The reaction O-H* + AlMe2Cl → O-AlMeCl* + CH4 (first ligand exchange) on hydroxylated α-Al2O3(0001) with 15.3 bridging OH/nm² (A = 1.37 nm² per surface cell) was studied in RPBE//r2SCAN+rVV10 (remark: r2SCAN+rVV10 missed its lab check on barriers), where its activation energy from the adsorbed state equals 0.71 eV, its TS energy vs. separated reactants equals 0.05 eV and its reverse barrier from the adsorbed products equals 1.65 eV.
KAu3Sn3 [Pmmn] (r2SCAN structure, axes a < b < c) was studied in r2SCAN + Boltzmann transport with a constant relaxation time (remark: this method missed its lab check on Hall coefficients for a constant mean free path), where its ordinary Hall effect (OHE) coefficient in a weak a-axis magnetic field at 295 K (negative for electrons) equals 3.11 ×10⁻¹⁰ m³/C, its low-field Hall coefficient R0 for H ∥ b at T = 295 K equals -1.45 ×10⁻¹⁰ m³/C, its 295 K low-field ordinary Hall coefficient (B along c, electrons negative, holes positive) equals -2.67 ×10⁻¹⁰ m³/C and its orientationally averaged weak-field ordinary Hall coefficient at 295 K equals -0.336 ×10⁻¹⁰ m³/C.
tantalum [Im-3m] (constant hydrostatic P = 8 GPa, tension ∥ [111], other σij relaxed, σ and ε referenced to the state under P alone) was studied in r²SCAN (remark: past the first instability in r2SCAN), where its d(Ta–Ta) (most elongated Ta–Ta bond, tensile strain ε = 37.5%) equals 3.885 Å and its d(Ta–Ta) (most elongated Ta–Ta bond, tensile strain ε = 40%) equals 3.955 Å.
Within r2SCAN molecular dynamics, the recoil ejection of SiF from the surface of slab of Si(100)-(2×1) with each dimer atom capped by one H and 3.4 caps per nm² subsequently exchanged for F (single 8.689 eV recoil event, entire SiF fragment knocked perpendicularly away from the surface, initially held by 3 Si–Si bonds with its Si atom 1.51 Å lower than the highest atom, lateral cell area 1.18 nm², 0 K) is found to have a maximum displacement magnitude among slab atoms when the SiF has just cleared the surface of 1.12 Å.